{"compound": "Sr4SnO6 (strontium tin oxide)", "space_group": "#167", "system": "Pb-for-Sn substitution, 1 in 4", "method": "r2SCAN", "substitution energy [eV]": 2.7}
{"compound": "NaO2Cl", "space_group": "#15", "system": "(001) face, 11.4 Å film", "method": "PBEsol", "calculated smallest direct gap [eV]": 2.499}